Simulation summary

- Sr2MnSbO6 (space group I4/m): PBE ΔH$_{f}$ -2.15 eV atom⁻¹
- Sr$_{2}$Zn$_{2}$SnN$_{4}$ (space group R$\bar{3}$m, rhombohedral): r2SCAN+rVV10 shear modulus 81 GPa, modulus of elasticity 204 GPa